p(2×2)-reconstructed Si(100) (initially bare, buckled dimers) after an uptake of 10.2 Cl atoms nm⁻², one impact of a neutral 50 eV Ar atom, normally incident, offset 0.1 Å from the centre of the widest interatomic gap at the top, straight-line path 0.29 Å from the Cl 1.1 Å below the top and 0.60 Å from the Si 3.0 Å below the top, Ts = 0 K by r2SCAN+rVV10 on r2SCAN geometries (remark: not checked against measurements; the slab is thin for this impact; not converged with the k-mesh; one trajectory, not a mean) -> lasting energy change (of the relaxed slab and whatever left it, at rest, over the untouched slab and the free projectile) 11.08 eV